Simulation summary

Formula  Symmetry  Case  Functional  Remark  Result
free sheet of graphene  -  one impact of a neutral 25 eV Ar atom, impact along the surface normal, aimed at 0.1 Å from the centre of the broadest gap between the top-lying atoms, b = 1.32 Å and b = 1.36 Å relative to two top C atoms, slab at 0 K  r²SCAN molecular dynamics  one trajectory, not a mean  residual kinetic energy of the retained atoms when the run ends at 147 fs 12.36 eV; final ΔE_pot (t = 147 fs) 9.31 eV; energy extracted by the damping forces emulating the rest of the solid over the whole 147 fs run 1.62 eV
extra silver atom in amorphous hydrogenated silicon carbide (a-SiC:H) with H content of 42%  -  charge state -1, EF at midgap, averaged over the lowest-energy site of each cell  r²SCAN+rVV10 on r²SCAN geometries  not checked against measurements; the glass is a bond-switching model  incorporation energy with respect to bulk Ag 1.94 eV; solution energy with a gas-phase Ag atom as reference -1.23 eV
single Cr adatom on uncoated AlN(101̄0)  -  -  rev-vdW-DF2  the same calculation in r2SCAN+rVV10 missed its lab check on metal adatoms  atomic adsorption energy with respect to the isolated atom (negative means binding) -2.055 eV
polar o-HfO₂ co-doped on the cation sublattice with Ba (6.25%) and Nb (12.5%)  -  relaxed lattice parameters and positions (zero stress), one Hf₂₆Nb₄Ba₂O₆₄ SQS, no configurational averaging  DFT-PBEsol  not checked against measurements  average high-frequency dielectric constant ε∞ 5.42
wurtzite CdS (P63mc) with an Br-for-S substitution level of 2.78%, 5.5×10²⁰ per cm³  -  non-SOC calculation, ordered array of charge-neutral dopants, undoped r2SCAN+rVV10 cell parameters  HSE06 on r²SCAN geometries  not checked against measurements  height of the Fermi level above the conduction band bottom 0.962 eV
reaction Mo(CH2CHCH2)Cp(CO)2* + H* → MoCp(CO)2* + CH3CHCH2* on Mo(321)  -  -  harmonic transition-state theory on r²SCAN+rVV10//rev-vdW-DF2  the same calculation in rev-vdW-DF2 missed its lab check on barriers; an adsorbate's ring lies on the surface, and has nearly left its metal; the saddle is only one stage's, and another may be higher; the barrier may be far too high, as the path may not begin at the reactant's lowest pose; DFT didn't follow the whole path  log10 of the site-normalized forward rate constant in s⁻¹ at unit coverages, 200 °C -3.4; log10 of the site-normalized forward rate constant in s⁻¹ at unit coverages, 300 °C -0.2; log10 of the site-normalized forward rate constant in s⁻¹ at unit coverages, 400 °C 2.0
Hf₀.₅Zr₀.₅O₂ (Pca2₁)  -  film constrained in plane to the (101) net of the polar phase, biaxially strained by -2%, own lowest-energy orientation, alloy modeled by one Hf₁₆Zr₁₆O₆₄ SQS  DFT (LDA)  not checked against measurements  shortest axis of the pseudocubic unit cell 4.897 Å; intermediate pseudocubic lattice parameter 5.005 Å; length of the longest pseudocubic cell edge 5.198 Å
InN(0001̄) with adsorbed H  -  reaction GaCl(g) → GaCl* (adsorption of a growth species), 0.75 ML H coverage, 1.30 nm² surface cell  rev-vdW-DF2//r²SCAN+rVV10  not checked against measurements  Ead (< 0 for a bound adsorbate) -1.47 eV
HZO  Pc  substitutional Al on the Zr site paired with substitutional Y on the Zr site, polar orthorhombic phase, Hf and Zr in alternate (001) planes, charge -1, spin 1/2, about C1 symmetry, nucleus: Y with 8 O at 2.14 to 3.04 Å, part of the defect, 2.58 Å from the atom with the most spin  DD-PBE0 on HSE06 geometries  this charge is never the stable one; the isotropic part lacks core polarization  isotropic hyperfine constant a of yttrium-89 0.33 MHz; A_dip(⁸⁹Y) (A∥ = A_iso + 2A_dip) -0.90 MHz
Ir(111) with fcc-site O at one-quarter-monolayer coverage in a (2×2) arrangement  -  band of the C-C stretch of CH bonded to two C and Ru (mixed with the bend of CH bonded to two C and Ru; C-C stretch of CH2 bonded to two C; the highest in wavenumber of 4 such; one mode per cell) at the reacting site after the step Ru(EtCp)2 → C14H17Ru* + H* (Ru(EtCp)2 dissociates at a C-H bond of an ethyl's CH3), in-plane cell area of 1.0 nm²  r²SCAN+rVV10  such values missed their lab check in r2SCAN+rVV10; the product may have lower forms  harmonic vibrational wavenumber ν̃ 1491 cm⁻¹; harmonic frequency with H replaced by D 1448 cm⁻¹
β-Si3N4(0001) with 6.0 OH and 6.0 NH per nm²  -  reaction O-H* + WF6 → O-WF5* + HF (first ligand exchange), 1.50 nm² cell  HSE06-D3(BJ)//r²SCAN+rVV10  one edge is a state of the slab's back  lowest unoccupied energy level of the product slab with respect to vacuum, without any gaseous by-product -5.01 eV
a-SiOₓ (x = 1.5, Si₄₄O₆₆ model)  -  reaction Si-O + NH3 → Si-NH2 + H-O of one molecule with one Si-O bond, single typical site: bond length 1.61 Å, Si under attack with 4 O neighbors, departing O with 2 Si neighbors and a bond angle of 165°  r²SCAN+rVV10  barely checked against measurements; the glass is a bond-switching model; other bonds change too; probably about 0.2 eV too low, to judge by coupled cluster on molecules; includes the molecule's move from another atom, where it may react more easily  activation energy relative to the molecule's lowest-energy state next to the bond 2.59 eV
α-cristobalite SiO2(101) with 4.9 OCH3 per nm²  -  etch step (*O)3Si(OCH3) + HF(g) + HF(g) → (*O)2SiF(OCH3) + *OH + HF(g) (HF breaking the Si-O back bond, with a second HF as the proton's relay), 1.63 nm² cell  HSE06-D3(BJ)//r²SCAN+rVV10 with a CCSD(T) cluster correction  not checked against measurements  coadsorption energy E_coads of both reactant molecules (negative = bound) -0.82 eV; reaction energy from separated reactants to separated products 0.51 eV; reaction energy from separated reactants to adsorbed products 0.17 eV
bixbyite indium oxide  -  substitutional Rh on the In site, In site with S₆ symmetry, neutral charge state  PBEsol (partly with r²SCAN force constants) + T-matrix  not checked against measurements  frequency of the lowest phonon-scattering resonance, sharp or broad, determined from scattering phase shifts 4.5 THz
(110) silicon with HfO₂ over an interlayer of SiO₂  -  Hf atom (bonded to 6 O at 1.97 to 2.34 Å and 1 H at 2.03 Å; bonded to the added H; 1.2 Å into the amorphous HfO2 from the SiO2/HfO2 interface nearest the channel's lower face) at interstitial H (charge -1; 0.6 Å into the amorphous SiO2 from the SiO2/HfO2 interface nearest the channel's lower face) in a stack  r²SCAN ΔSCF on HSE06 geometries  atoms' shifts narrowly missed their lab check; one small model of the interface; a final state kept from drawing electrons into an empty level; the frozen core made Hf's shifts 21% too large in test molecules  Hf 4f binding energy shift relative to the average inside the defect-free amorphous HfO₂ -0.56 eV
AlMo₃  Pm3̄n  substitutional Nb on the Al site  PBEsol on r²SCAN geometries  not checked against measurements  solution energy of Nb relative to bulk Nb and bulk Al 1.67 eV